At the r2SCAN+rVV10 level, 4H-SiC(0001)–H (one H per topmost Si) after Cl substitution at 6.1 sites per nm² (0.98 nm^2 surface supercell) (remark: from a provisional projection; on the hexagonally stacked one of this polytype's two terraces) shows a mean ICOHP of the intact back bonds to C before the modification (surface Si bonded to 1 Cl of the added atoms) of -7.02 eV and a mean ICOHP of the intact back bonds to C after the modification (surface Si bonded to 1 Cl of the added atoms) of -7.14 eV.